| formula | case | method | result |
|---|---|---|---|
| the reaction N2H4* + F* → NH2NH* + HF* on Pt(111) | - | rev-vdW-DF2 | stretched N-H bond length in the TS geometry (bond breaking) 1.35 angstrom; r(H···F) of the newly forming bond in the transition structure 1.10 angstrom; modulus of the imaginary harmonic frequency of the transition structure on a rigid slab 164 cm⁻¹; net Bader charge of the adsorbate at the transition state -0.15 e |
| step NH3* + O* → NH2* + OH* on Rh(111) with a preadsorbed O coverage of 11.9 nm⁻² | 1.01 nm² cell | rev-vdW-DF2 | stretched N-H bond length in the TS geometry (bond breaking) 2.19 angstrom; r(H···O) of the newly forming bond in the transition structure 0.99 angstrom; modulus of the imaginary harmonic frequency of the transition structure on a rigid slab 159 cm⁻¹; net Bader charge of the adsorbate at the transition state -0.51 e; E_ZPE(TS) − E_ZPE(IS) -0.07 eV |
| the reaction N2H4* → NH2NH* + H* on Mo(321) precovered with 12.6 NH per nm² | 1.11 nm² cell | rev-vdW-DF2 | stretched N-H bond length in the TS geometry (bond breaking) 1.31 angstrom; modulus of the imaginary harmonic frequency of the transition structure on a rigid slab 1170 cm⁻¹; net Bader charge of the adsorbate at the transition state -0.26 e; E_ZPE(TS) − E_ZPE(IS) -0.11 eV |